Simulation summary

rhombohedral CMgTi2 (space group R3m, rhombohedral), carbon-site phosphorus (P_C), on 1 of 7 sublattice sites by LDA (remark: doubtful: it includes the strain energy of another functional's geometry) → substitution energy 0.29 eV
δ-WN (space group P-6m2), F substituting for N, 12.5% F by PBEsol → density of states within about 0.4 eV of the Fermi level 0.423 states/eV per atom
rhombohedral Mo3Ta2(0001) surface (space group R-3m, rhombohedral), d_slab = 13.9 Å by HSE06 → work function 3.69 eV
monoclinic InNTi3(010) surface (space group C2/m, monoclinic), d_slab = 8.3 Å by HSE06 → theoretical band gap 0.00 eV
triclinic Re2STe3 (space group P-1, triclinic) by optB86b-vdW → theoretical widest gap near the Fermi level 0.372 eV, theoretical gap between filled and empty levels 0.372 eV
cubic GeS6SiSr2 (space group Fm-3m, cubic) by PBEsol → transverse speed of sound in a polycrystal 3.091 km/s, elastic Debye temperature 373.6 K
monoclinic CrF8Sc2(110) surface (space group C2/m, monoclinic), d_slab = 15.3 Å by PBEsol → ionization potential 5.25 eV
Al2B3N5 (space group Imm2) by HISS → theoretical widest gap near the Fermi level 5.246 eV, theoretical gap between filled and empty levels 5.246 eV
Sn2Ge3Se2Te3 (space group R3m), (11-20) surface, 6.3 Å film by HISS → electron affinity 4.17 eV
monoclinic Ca2CdI6 (space group C2/m, monoclinic), neutral calcium vacancy (V_Ca), cell size N_atoms = 27 by r²SCAN+rVV10 → net spin moment of the cell 2 μB, largest spin moment on one atom 0.358 μB
rhombohedral Ba4SSe3(11-20) surface (space group R-3m, rhombohedral), d_slab = 9.2 Å by HISS (remark: doubtful: it includes the strain energy of another functional's geometry) → surface energy 0.66 J/m²
hexagonal Ag3Al2La (space group P6/mmm, hexagonal) by HSE12s → density of states within about 0.4 eV of the Fermi level 0.484 states/eV per atom
monoclinic Pt2Se8SnTa (space group Pm, monoclinic), free-standing 2D crystal, layer number N = 1 by HSE06+D3(BJ) → density of states within about 0.2 eV of the Fermi level 0.232 states/eV per atom
HfTiSe3Te (space group P3m1), Bi substituting for Te, 1 in 4 by rVV10 → density of states within about 0.4 eV of the Fermi level 0.469 states/eV per atom
hexagonal GaHfNi(10-10) surface (space group P-62m, hexagonal), d_slab = 5.9 Å by r²SCAN+SOC (remark: doubtful: it includes the strain energy of another functional's geometry) → surface energy 2.42 J/m²
wolframite-type FeMoO4 (space group P2/c), (110) surface, 10.7 Å film by PBEsol → surface energy 1.22 J/m²